Simulation summary

crystal  case  theory  remark  log10 k_f (k_f in s⁻¹, ZPE-corrected) at 125 °C  log10 k_f (k_f in s⁻¹, ZPE-corrected) at 400 °C
O vacancy near the HfO2/SiO2/Si0.75Ge0.25(001) interface (Si0.75Ge0.25 strained to Si)  2.6 Å into the amorphous SiO2 from interface 1, the upper (001) face of Si0.75Ge0.25 against SiO2, total charge 0, reaction: among the atoms of Si-Si + H2, a step that breaks H-H and forms Hf-O, Si-H and Si-H  HISS + transition-state theory with a kT/h prefactor  one path at one site in one model; a more direct path may be much lower; the reactants have a lower arrangement; not checked against measurements  -7.5  1.1